gas-phase reaction H2O + cyclo[OSiH2OSiH2OSiH2] → HOSiH2OSiH2OSiH2OH, second reactant: a molecular model of a siloxane ring of three Si; surface modeled: silica
functional: CCSD(T)//ωB97X-D3(BJ)
remark: not checked against measurements
activation enthalpy at 298 K relative to the separated reactants on the singlet surface: 110.8 kJ mol⁻¹

the gas-phase abstraction BBr3 + SiCl3 → BBr2 + SiBrCl3
functional: PW6B95-D3(BJ)//ωB97X-D3(BJ)
remark: the same calculation in ωB97M-V missed its lab check on activation energies
enthalpy of activation at 298 K (doublet pathway, from separated reactants): 38.8 kJ mol⁻¹

gas-phase reaction Zr(NEt2)(OMe)3 → Zr(NHEt)(OMe)3 + C2H4
functional: PBE0-D3(BJ)
remark: not checked against measurements
enthalpy of activation at 298 K (one step): 268.2 kJ mol⁻¹
S_TS − S_reactants at 298 K and 1 bar, single step: 2 J/(mol K)

silylation channel of the gas-phase GeH4 + Si2H6 reaction leading to GeH3SiH3 + SiH4
functional: r2SCAN-D4//ωB97X-D3(BJ)
remark: not checked against measurements
activation enthalpy at 298 K relative to the separated reactants on the singlet surface: 280.2 kJ mol⁻¹

vapor-phase HCl addition to MoO2Br2 producing MoO(OH)Br2Cl
functional: ωB97M-V//ωB97X-D3(BJ)
remark: not checked against measurements; part of the path wasn't followed, so the barrier may be higher
activation enthalpy at 298 K relative to the separated reactants on the singlet surface: 64.2 kJ mol⁻¹

gas-phase reaction Si(OCH3)3(CH2CH2CH3) + HOSiH2OSiH2OH → Si(OCH3)2(CH2CH2CH3)(OSiH2OSiH2OH) + CH3OH, path: proton relay through the neighboring OH; second reactant: a molecular model of a pair of neighbouring silanols; surface modeled: silica
functional: ωB97M-V//ωB97X-D3(BJ)
remark: not checked against measurements; the direct proton transfer may be lower
activation enthalpy at 298 K relative to the separated reactants on the singlet surface: 69.0 kJ mol⁻¹

silylation channel of the gas-phase GeCl4 + SiH4 reaction leading to GeCl3SiH3 + HCl
functional: PBE0-D3(BJ)//ωB97X-D3(BJ)
remark: not checked against measurements
activation enthalpy at 298 K relative to the separated reactants on the singlet surface: 214.3 kJ mol⁻¹

gas-phase reaction Hf(NMe2)3(NiPr2) → HfH(NMe2)3 + iPrN=CMe2
functional: PBE0-D3(BJ)
remark: not checked against measurements; the saddle lies below the separated products
enthalpy of activation at 298 K (one step): 157.5 kJ mol⁻¹
S_TS − S_reactants at 298 K and 1 bar, single step: -20 J/(mol K)

the gas-phase reaction HfCp2Cl2 + cyclo[NHSiH2NHSiH2] → Hf(NHSiH2NHSiH2Cl)Cp2Cl, second reactant: a molecular model of a silazane ring of two Si; surface modeled: silicon nitride
functional: PBE0-D3(BJ)//ωB97X-D3(BJ)
remark: not checked against measurements; a structure keeps a stray imaginary mode
activation enthalpy at 298 K relative to the separated reactants on the singlet surface: 8.7 kJ mol⁻¹

gas-phase reaction SiH2Br2 → SiHBr + HBr
functional: rev-vdW-DF2//ωB97M-V
remark: the same calculation in ωB97M-V missed its lab check on main-group barriers; the saddle lies below the separated products
activation enthalpy at 298 K (one step): 224.5 kJ mol⁻¹

gas-phase reaction Nb(N(CH3)2)5 → NbH(N(CH3)2)4 + CH3NCH2
functional: ωB97M-V//PBE0-D3(BJ)
remark: this method missed its lab check on main-group barriers; the saddle lies below the separated products
activation enthalpy at 298 K (one step): 146.4 kJ mol⁻¹

gas-phase reaction AlCpI2 → AlCp + I2
functional: optB88-vdW//PBE0-D3(BJ)
remark: the same calculation in ωB97M-V missed its lab check on main-group barriers; the saddle lies below the separated products; a bond opens before this saddle, over an unknown barrier
activation enthalpy at 298 K (one step): 229.7 kJ mol⁻¹

gas-phase reaction Nb(NEtMe)5 → NbH(NEtMe)4 + MeN=CHMe
functional: ωB97M(2)//PBE0-D3(BJ)
remark: not checked against measurements
enthalpy of activation at 298 K (one step): 139.0 kJ mol⁻¹

gas-phase reaction RuCp(dmpd) + H2 → RuCpH + Hdmpd, dmpd: 2,4-dimethylpentadienyl
functional: ωB97M(2)//PBE0-D3(BJ)
remark: not checked against measurements; the saddle lies below the separated products; oxidative addition wasn't searched
single-step enthalpy barrier at 298 K from separated reactants: 198.7 kJ mol⁻¹

gas-phase reaction S(NEt2)2 → S(NHEt)(NEt2) + C2H4
functional: ωB97M(2)//PBE0-D3(BJ)
remark: not checked against measurements
enthalpy of activation at 298 K (one step): 280.5 kJ mol⁻¹

oxidative-addition channel of the gas-phase Ir(acac)(CO)2 + SiH2Cl2 reaction leading to Ir(SiH2Cl)(acac)Cl(CO)2, acac: acetylacetonate
functional: PW6B95-D3(BJ)//ωB97X-D3(BJ)
remark: the same calculation in ωB97M-V missed its lab check on activation energies; part of the path wasn't followed, so the barrier may be higher
activation enthalpy at 298 K relative to the separated reactants on the singlet surface: 76.4 kJ mol⁻¹

gas-phase reaction Ni(CH2CHCH2)2 → Ni + CH2CHCH2CH2CHCH2
functional: ωB97M-V//PBE0-D3(BJ) in PySCF
remark: this method missed its lab check on main-group barriers; the saddle lies below the separated products; the products need a change of spin
activation enthalpy at 298 K (one step): 133.3 kJ mol⁻¹

the gas-phase ligand exchange NbCl5 + Si2H6 → NbHCl4 + SiH3SiH2Cl
functional: CCSD(T)//ωB97X-D3(BJ)
remark: not checked against measurements; its basis overbinds saddles with such heavy atoms, so the barrier is probably too low
activation enthalpy at 298 K relative to the separated reactants on the singlet surface: 69.9 kJ mol⁻¹

gas-phase reaction GeEt4 + H2S → GeEt3(SH) + C2H6
functional: r2SCAN-D4//PBE0-D3(BJ)
remark: not checked against measurements; the barrier from the reactants' complex may be much higher
single-step enthalpy barrier at 298 K from separated reactants: 174.2 kJ mol⁻¹

gas-phase reaction W(OMe)6 → WH(OMe)5 + HCHO
functional: CCSD(T)//PBE0-D3(BJ)
remark: not checked against measurements
enthalpy of activation at 298 K (one step): 238.8 kJ mol⁻¹

ligand-exchange pathway from BCl3 + Zn(C2H5)2 to BCl2CH2CH3 + Zn(C2H5)Cl in the gas phase
functional: PBE0-D3(BJ)//ωB97X-D3(BJ)
remark: not checked against measurements
activation enthalpy at 298 K relative to the separated reactants on the singlet surface: 10.1 kJ mol⁻¹

ligand-exchange pathway from SiCl(CH3)3 + Si2H6 to SiHCl(CH3)2 + CH3SiH2SiH3 in the gas phase
functional: r2SCAN-D4//ωB97X-D3(BJ)
remark: not checked against measurements
activation enthalpy at 298 K relative to the separated reactants on the singlet surface: 267.7 kJ mol⁻¹

gas-phase oxidative addition MoCp(CO)(NO) + SiH2Cl2 → Mo(SiH2Cl)CpCl(CO)(NO)
functional: ωB97M-V//ωB97X-D3(BJ) (ωB97X-V for some structures)
remark: this method missed its lab check on activation energies
activation enthalpy at 298 K relative to the separated reactants on the singlet surface: -64.7 kJ mol⁻¹

gas-phase reaction AlH(CH3)2 + CH3OH → AlH(CH3O)(CH3) + CH4
functional: ωB97M-V//ωB97X-D3(BJ)
remark: this method missed its lab check on activation energies
activation enthalpy at 298 K relative to the separated reactants on the singlet surface: -21.3 kJ mol⁻¹